Computed values

the aqueous conversion of [Hf(C6H5O)(OH)(H2O)6]²⁺ (dodecahedral, singlet, ligand bound by 1 phenolic O) to [Hf(C6H5O)(OH)(H2O)4]²⁺ (octahedral, singlet, ligand bound by 1 phenolic O) (balanced by liquid water; ligand, in any protonation state: phenolate) was studied in LC-ωPBE-D3(BJ)/SMD//B3LYP-D4 with no outer waters (remark: not checked against measurements), where its standard Gibbs energy change at 25 °C equals -11.9 kJ mol⁻¹.

the aqueous conversion of [Pb(SO4)2(H2O)3]²⁻ (roughly square pyramidal, singlet, ligand bound by 2 sulfuryl O) to [Pb(SO4)2]²⁻ (pyramidal, with the ion at the apex, singlet, ligand bound by 4 sulfuryl O) (balanced by liquid water; ligand, in any protonation state: sulfate) was studied in PBE0-D3(BJ)/SMD//B3LYP-D4 with no outer waters (remark: not checked against measurements), where its standard Gibbs energy change at 25 °C equals -5.3 kJ mol⁻¹.

the aqueous conversion of [La(C3H3O4)(H2O)8]²⁺ (tricapped trigonal prismatic, singlet, ligand bound by 1 carboxyl O, protonated at carboxyl O) to [La(C3H3O4)(H2O)7]²⁺ (square antiprismatic, singlet, ligand bound by 1 carboxyl O, protonated at carboxyl O) (balanced by liquid water; ligand, in any protonation state: malonate) was studied in LC-ωPBE-D3(BJ)/SMD//B3LYP-D4 with no outer waters (remark: not checked against measurements), where its standard Gibbs energy change at 25 °C equals -8.0 kJ mol⁻¹.

the aqueous conversion of [MoO2(C3H2O4)(C3H3O4)(OH)]²⁻ (distorted octahedral, singlet, ligand bound by 3 carboxyl O, protonated at carboxyl O) to [MoO2(C3H2O4)2]²⁻ (octahedral, singlet, ligand bound by 4 carboxyl O) (balanced by liquid water; ligand, in any protonation state: malonate) was studied in ωB97M-V/SMD//B3LYP-D4 with no outer waters (remark: not checked against measurements), where its standard Gibbs energy change at 25 °C equals -8.8 kJ mol⁻¹.

the aqueous conversion of [Cu(HO2)(H2O2)(O2)(H2O)] (square planar, triplet, ligand bound by 2 O and 1 OH, protonated at O ×2 and coordinated O) to [Cu(HO2)(H2O2)(O2)(H2O)] (square pyramidal, singlet, ligand bound by 3 O and 1 OH, protonated at O ×2 and coordinated O) (ligand, in any protonation state: peroxide) was studied in r2SCAN-D4/SMD//B3LYP-D4 with no outer waters (remark: not checked against measurements; a ligand is largely a radical, so the oxidation state is only formal), where its standard Gibbs energy change at 25 °C equals 13.4 kJ mol⁻¹.

Within ωB97M-V/SMD//B3LYP-D4 with 12 explicit outer waters and a learned potential's vibrations, the aqueous conversion of [Pb(NH3)2(H2O)3]²⁺ (square pyramidal, singlet) to [Pb(NH3)2(H2O)2]²⁺ (seesaw, singlet) (balanced by liquid water) (remark: not checked against measurements; unsure by about 10 kJ/mol) is found to have a standard Gibbs energy change at 25 °C of 10.0 kJ mol⁻¹.

the aqueous conversion of [Y(C6H4O2)(OH)(H2O)5] (dodecahedral, singlet, ligand bound by 2 phenolic O) to [Y(C6H4O2)(OH)(H2O)3] (octahedral, singlet, ligand bound by 2 phenolic O) (balanced by liquid water; ligand, in any protonation state: catecholate) was studied in ωB97M-V/SMD//B3LYP-D4 with no outer waters (remark: not checked against measurements), where its standard Gibbs energy change at 25 °C equals 2.4 kJ mol⁻¹.

Within PBE0-D3(BJ)/SMD//B3LYP-D4 with no outer waters, the aqueous conversion of [AsO(C2H3O2)2(OH)2]⁻ (trigonal bipyramidal, singlet, ligand bound by 2 carboxyl O) to [AsO2(C2H3O2)2]⁻ (tetrahedral, singlet, ligand bound by 2 carboxyl O) (balanced by liquid water; ligand, in any protonation state: acetate) (remark: not checked against measurements) is found to have a standard Gibbs energy change at 25 °C of 16.7 kJ mol⁻¹.

Within PBE0-D3(BJ)/SMD//B3LYP-D4 with no outer waters, the aqueous conversion of [Ag(C2H3O2)(OH)]⁻ (linear, singlet, ligand bound by 1 carboxyl O) to [Ag(C2H3O2)(OH)(H2O)]⁻ (T-shaped, singlet, ligand bound by 1 carboxyl O) (balanced by liquid water; ligand, in any protonation state: acetate) (remark: not checked against measurements) is found to have a standard Gibbs energy change at 25 °C of 23.3 kJ mol⁻¹.

Within ωB97M-V/SMD//B3LYP-D4 with no outer waters, the aqueous conversion of [Pt(C2H6NO)(H2O)2]⁺ (square planar, singlet, ligand bound by 1 alcohol O and 1 amine N) to [Pt(C2H7NO)(OH)(H2O)]⁺ (square planar, singlet, ligand bound by 1 alcohol OH and 1 amine N, protonated at coordinated alcohol O) (balanced by liquid water; ligand, in any protonation state: ethanolamine) (remark: not checked against measurements) is found to have a standard Gibbs energy change at 25 °C of 2.9 kJ mol⁻¹.

Within r2SCAN-D4/SMD//B3LYP-D4 with no outer waters, the aqueous conversion of [Ru(H2PO4)(OH)3(H2O)2] (octahedral, triplet, ligand bound by 1 phosphoryl O, protonated at phosphoryl O ×2) to [Ru(H2PO4)(OH)3(H2O)2] (octahedral, singlet, ligand bound by 1 phosphoryl O, protonated at phosphoryl O ×2) (ligand, in any protonation state: phosphate) (remark: not checked against measurements) is found to have a standard Gibbs energy change at 25 °C of 40.6 kJ mol⁻¹.

the aqueous conversion of [Ce(C5HF6O2)(H2O)6]²⁺ (square antiprismatic, doublet, ligand bound by 2 carbonyl O) to [Ce(C5HF6O2)(H2O)7]²⁺ (capped square antiprismatic, doublet, ligand bound by 2 carbonyl O) (balanced by liquid water; ligand, in any protonation state: hexafluoroacetylacetonate) was studied in ωB97M-V/SMD//B3LYP-D4 with no outer waters (remark: not checked against measurements), where its standard Gibbs energy change at 25 °C equals -0.3 kJ mol⁻¹.

Within LC-ωPBE-D3(BJ)/SMD//B3LYP-D4 with no outer waters, the aqueous conversion of [Bi(SO4)(OH)(H2O)5] (distorted pentagonal bipyramidal, singlet, ligand bound by 1 sulfuryl O) to [Bi(SO4)(OH)(H2O)4] (pentagonal bipyramidal, singlet, ligand bound by 2 sulfuryl O) (balanced by liquid water; ligand, in any protonation state: sulfate) (remark: not checked against measurements) is found to have a standard Gibbs energy change at 25 °C of -10.4 kJ mol⁻¹.

Within ωB97M-V/SMD//B3LYP-D4 with no outer waters, the aqueous conversion of [Zr(C4H3O6)(OH)2(H2O)2]⁻ (distorted pentagonal bipyramidal, singlet, ligand bound by 1 alcohol O, 1 alcohol OH and 1 carboxyl O, protonated at coordinated alcohol O) to [Zr(C4H3O6)(OH)2(H2O)]⁻ (octahedral, singlet, ligand bound by 1 alcohol O and 2 carboxyl O, protonated at alcohol O) (balanced by liquid water; ligand, in any protonation state: L-tartrate) (remark: not checked against measurements) is found to have a standard Gibbs energy change at 25 °C of -19.4 kJ mol⁻¹.

Within LC-ωPBE-D3(BJ)/SMD//B3LYP-D4 with no outer waters, the aqueous conversion of [Sn(C3H2O4)(OH)3(H2O)]⁻ (distorted octahedral, singlet, ligand bound by 2 carboxyl O) to [Sn(C3H2O4)(OH)3]⁻ (trigonal bipyramidal, singlet, ligand bound by 2 carboxyl O) (balanced by liquid water; ligand, in any protonation state: malonate) (remark: not checked against measurements) is found to have a standard Gibbs energy change at 25 °C of 12.0 kJ mol⁻¹.

the aqueous conversion of [Bi(C6H4O2)(OH)(H2O)2] (roughly square pyramidal, singlet, ligand bound by 2 phenolic O) to [Bi(C6H4O2)(OH)] (trigonal pyramidal, singlet, ligand bound by 2 phenolic O) (balanced by liquid water; ligand, in any protonation state: catecholate) was studied in r2SCAN-D4/SMD//B3LYP-D4 with no outer waters (remark: not checked against measurements), where its standard Gibbs energy change at 25 °C equals 0.3 kJ mol⁻¹.

the aqueous conversion of [La(C6H6O7)(H2O)7]⁺ (capped square antiprismatic, singlet, ligand bound by 2 carboxyl O, protonated at alcohol O and carboxyl O) to [La(C6H6O7)(H2O)6]⁺ (dodecahedral, singlet, ligand bound by 2 carboxyl O, protonated at alcohol O and carboxyl O) (balanced by liquid water; ligand, in any protonation state: citrate) was studied in ωB97M-V/SMD//B3LYP-D4 with no outer waters (remark: not checked against measurements), where its standard Gibbs energy change at 25 °C equals -13.7 kJ mol⁻¹.

Within LC-ωPBE-D3(BJ)/SMD//B3LYP-D4 with no outer waters, the aqueous conversion of [Hf(C6H4O2)(OH)(H2O)4]⁺ (pentagonal bipyramidal, singlet, ligand bound by 2 phenolic O) to [Hf(C6H4O2)(OH)(H2O)5]⁺ (dodecahedral, singlet, ligand bound by 2 phenolic O) (balanced by liquid water; ligand, in any protonation state: catecholate) (remark: not checked against measurements) is found to have a standard Gibbs energy change at 25 °C of 31.3 kJ mol⁻¹.

Within ωB97M-V/SMD//B3LYP-D4 with no outer waters, the aqueous conversion of [Ce(C4H5NO4)(H2O)6]⁺ (tricapped trigonal prismatic, doublet, ligand bound by 1 amine N and 2 carboxyl O) to [Ce(C4H6NO4)(OH)(H2O)5]⁺ (square antiprismatic, doublet, ligand bound by 2 carboxyl O, protonated at amine N) (balanced by liquid water; ligand, in any protonation state: iminodiacetate) (remark: not checked against measurements; a structure keeps a stray imaginary mode) is found to have a standard Gibbs energy change at 25 °C of 31.1 kJ mol⁻¹.

Within ωB97M-V/SMD//B3LYP-D4 with no outer waters, the aqueous conversion of [Mo(C2H5O7P2)(OH)(H2O)3]⁻ (octahedral, quartet, ligand bound by 2 phosphoryl O, protonated at alcohol O and phosphoryl O) to [Mo(C2H4O7P2)(H2O)3]⁻ (octahedral, quartet, ligand bound by 1 alcohol O and 2 phosphoryl O, protonated at phosphoryl O) (balanced by liquid water; ligand, in any protonation state: 1-hydroxyethane-1,1-diphosphonate) (remark: not checked against measurements) is found to have a standard Gibbs energy change at 25 °C of 6.9 kJ mol⁻¹.

the aqueous conversion of [Hf(C4H3O5)(OH)3]²⁻ (octahedral, singlet, ligand bound by 1 alcohol O and 2 carboxyl O) to [Hf(C4H3O5)(OH)3(H2O)]²⁻ (octahedral, singlet, ligand bound by 1 alcohol O and 1 carboxyl O) (balanced by liquid water; ligand, in any protonation state: L-malate) was studied in ωB97M-V/SMD//B3LYP-D4 with 12 explicit outer waters and a learned potential's vibrations (remark: not checked against measurements; unsure by about 10 kJ/mol), where its standard Gibbs energy change at 25 °C equals 7.0 kJ mol⁻¹.

Within ωB97M-V/SMD//B3LYP-D4 with 12 explicit outer waters and a learned potential's vibrations, the aqueous conversion of [Sc(C6H4O2)2(H2O)2]⁻ (octahedral, singlet, ligand bound by 4 phenolic O) to [Sc(C6H4O2)2(H2O)3]⁻ (pentagonal bipyramidal, singlet, ligand bound by 4 phenolic O) (balanced by liquid water; ligand, in any protonation state: catecholate) (remark: not checked against measurements; unsure by about 10 kJ/mol) is found to have a standard Gibbs energy change at 25 °C of 13.0 kJ mol⁻¹.

the aqueous conversion of [Bi(C3H4N2)2(H2O)6]³⁺ (distorted dodecahedral, singlet, ligand bound by 2 ring N, protonated at ring N ×2) to [Bi(C3H4N2)2(H2O)4]³⁺ (octahedral, singlet, ligand bound by 2 ring N, protonated at ring N ×2) (balanced by liquid water; ligand, in any protonation state: pyrazole) was studied in LC-ωPBE-D3(BJ)/SMD//B3LYP-D4 with no outer waters (remark: not checked against measurements), where its standard Gibbs energy change at 25 °C equals -8.0 kJ mol⁻¹.

the aqueous conversion of [Co(C8H4O4)(H2O)5] (octahedral, quartet, ligand bound by 1 carboxyl O) to [Co(C8H4O4)(H2O)4] (octahedral, quartet, ligand bound by 2 carboxyl O) (balanced by liquid water; ligand, in any protonation state: phthalate) was studied in LC-ωPBE-D3(BJ)/SMD//B3LYP-D4 with no outer waters (remark: not checked against measurements), where its standard Gibbs energy change at 25 °C equals 4.6 kJ mol⁻¹.